Simulation summary

Meep, on r2SCAN+U with the gap of HSE06 predicts that rubidium chromium uranium oxide (RbCrUO$_{6}$) (P2$_{1}$/c) (gap: HSE06, wavelength: 228, period: 92, width: 28, height: 138) has a wire-grid extinction ratio at 228 nm of 12.9 dB and a wire-grid transmittance at 228 nm of 58 %.